First-principles data

| Crystal | System | Theory | Nb–Si distance [Å] | Shortest centre–ligand Nb–F bond distance [Å] | Longest Nb–F distance from the central atom to a ligand [Å] | Smallest F–Nb–F bond angle [degrees] | Largest ∠F–Nb–F [degrees] | Smallest angle subtended at niobium by its fluorine and silicon neighbours [degrees] |
|---|---|---|---|---|---|---|---|---|
| gaseous Nb(SiMe3)F4⁻ | doublet, anion of: tetrafluoro(trimethylsilyl)niobium | ωB97X-D3(BJ) | 2.588 | 1.898 | 1.989 | 89 | 176 | 89 |